Computed values

[PBE0-D3(BJ)/SMD//B3LYP-D4] the aqueous cleavage of the Si-Cl bond of Si(OSiH3)2(OH)-Cl (a cluster model of SiO2 with leftover Cl) by water (helped by HF), 3 further explicit waters, etchant at 1 mol/L, associative path (remark: this method missed its lab check): maximum Gibbs energy rise from the reactants or any minimum to a later transition state at 25 °C = 51.6 kJ/mol, log₁₀(k_TST/s⁻¹) per bond (25 °C, [etchant] = 1 M) = 3.7
[ωB97M-V/C-PCM//B3LYP-D4] aqueous-phase oxidation of GeH2(OH)-SGeH3 (a model cluster for GeS2) with H2O2 at the Ge-S bond, with 3 extra water molecules treated explicitly, 1 mol L⁻¹ etchant, oxidation via a multistep mechanism (remark: this method missed its lab check; leaves out a competing branch in which the oxidant splits; B3LYP-D4 and ωB97M-V disagree, so the saddle may be misplaced; probably too high, as this functional overestimates saddles with a long O-O bond): maximum Gibbs energy rise from the reactants or any minimum to a later transition state at 25 °C = 164.4 kJ/mol, log₁₀(k_TST/s⁻¹) per bond (25 °C, [etchant] = 1 M) = -16.0
[ωB97M-V/SMD//B3LYP-D4] aqueous cleavage of the Hf-O bond of Hf(OH)3-OTi(OH)3 (a cluster model of doped or mixed HfO2) by H3PO4, 1 M etchant, 3 extra explicit solvent waters, competing path to the lowest found, bond from metal to incoming group forms first (remark: this method missed its lab check; rough, as a constrained structure stands in for a saddle; the metal has fewer neighbors than in many solids, so may react far more easily than its film; the metal may hold too few waters; ωB97M-V's barriers on metals are below measured ones; forms with a further bridge, which can be much lower, were left out): maximum Gibbs energy rise from the reactants or any minimum to a later transition state at 25 °C = 91.3 kJ/mol
[r²SCAN-D4/SMD//B3LYP-D4] breaking of the Si-O bond in a cluster model of SiO2, SiF3-OSiF3, by HF with H3O⁺ participation in the aqueous phase, explicit solvation by 3 extra waters, 1 molar etchant in preassociated form, associative channel, distinct from the lowest channel identified (remark: this method missed its lab check): maximum Gibbs energy rise from the reactants or any minimum to a later transition state at 25 °C = 41.0 kJ/mol
[r²SCAN-D4/SMD//B3LYP-D4] aqueous cleavage of the Si-Si bond of Si(AsH2)(SiH3)(OH)-SiH3 (a cluster model of silicon with arsenic) by HF2⁻, associative attack at 1 molar etchant, with 3 more water molecules included explicitly (remark: this method missed its lab check): maximum Gibbs energy rise from the reactants or any minimum to a later transition state at 25 °C = 72.0 kJ/mol, log₁₀(k_TST/s⁻¹) per bond (25 °C, [etchant] = 1 M) = 0.2
[LC-ωPBE-D3(BJ)/SMD//B3LYP-D4] the aqueous cleavage of the Si-N bond of Si(OH)3-N(SiH3)2 (a cluster model of silicon nitride) by water (helped by H2SO4), 3 further explicit waters, etchant at 1 mol/L, its parts already together, an alternative to the lowest path found, associative path (remark: this method missed its lab check; ωB97M-V's Si-N barriers are far below those from measured etch rates): maximum Gibbs energy rise from the reactants or any minimum to a later transition state at 25 °C = 54.3 kJ/mol
[ωB97M-V/SMD//B3LYP-D4] Ga–N scission by 2 HF(aq) in the Ga(OH)2(H2O)-NHGa(OH)2(H2O) cluster representing GaN, reactants plus 3 explicit H2O, preformed etchant complex conc. 1 M, incoming group attaches to the metal first (remark: this method missed its lab check; rough, as its top isn't a saddle; the metal has fewer neighbors than in many solids, so may react far more easily than its film; the metal may hold too few waters; ωB97M-V's barriers on metals are below measured ones; forms with a further bridge, which can be much lower, were left out): maximum Gibbs energy rise from the reactants or any minimum to a later transition state at 25 °C = 69.9 kJ/mol, per-bond log10 TST rate (rate in s⁻¹) for 1 M preassociated etchant at T = 25 °C = 0.5
[r²SCAN-D4/SMD//B3LYP-D4] aqueous cleavage of the Si-O bond of Si(CH=CH2)(OH)2-OSiH3 (a cluster model of a low-k film or a silane's monolayer) by water, in neat water with 3 additional explicit waters, associative route (remark: this method missed its lab check): maximum Gibbs energy rise from the reactants or any minimum to a later transition state at 25 °C = 84.5 kJ/mol, log10 of the Eyring rate constant per bond (s⁻¹) in pure water at 25 °C = -2.0